Within r2SCAN+U+rVV10, LiCuO2 [#14] is found to have an E_form of -1.26 eV atom⁻¹.
KTbS2 [R-3m] was studied in r²SCAN, where its shear modulus μ equals 31 GPa and its Young modulus equals 76 GPa.